Computed values

- Al5W [P6_322, No. 182], r2SCAN structure: r²SCAN with spin–orbit coupling + Boltzmann transport with a constant mean free path (remark: not checked against measurements) transverse orbital magnetoresistance Δρ/ρ (averaged over three axes, with field times mean free path at 100 T nm) 1.4 %, transverse orbital magnetoresistance Δρ/ρ (averaged over three axes, with field times mean free path at 1000 T nm) 38 %, longitudinal orbital magnetoresistance Δρ/ρ (averaged over three axes, with field times mean free path at 100 T nm) 0.17 %, longitudinal orbital magnetoresistance Δρ/ρ (averaged over three axes, with field times mean free path at 1000 T nm) 4.8 %
- LuGa3 [Pm-3m], r2SCAN structure: r²SCAN + Boltzmann transport with a constant mean free path (remark: not checked against measurements) transverse orbital magnetoresistance Δρ/ρ (averaged over three axes, with field times mean free path at 100 T nm) 1.5 %, transverse orbital magnetoresistance Δρ/ρ (averaged over three axes, with field times mean free path at 1000 T nm) 37 %, longitudinal orbital magnetoresistance Δρ/ρ (averaged over three axes, with field times mean free path at 100 T nm) 1.1 %, longitudinal orbital magnetoresistance Δρ/ρ (averaged over three axes, with field times mean free path at 1000 T nm) 23 %